The reaction O-H* + SiMe3(NC4H8) → O-SiMe3* + pyrrolidine (first ligand exchange) on amorphous SiO2 with 4.1 OH groups per square nanometer (1.45 nm² slab cell) was studied in r2SCAN+rVV10 (remark: one patch of a glass that a learned potential made; the saddle covers only part of the step), where its Bader charge of the reacting O atom at the transition state equals -1.66 e, its Bader charge of the reacting H atom at the transition state equals 0.40 e, its Bader charge of the reacting Si atom at the transition state equals 3.01 e and its Bader charge of the reacting N atom at the transition state equals -1.18 e.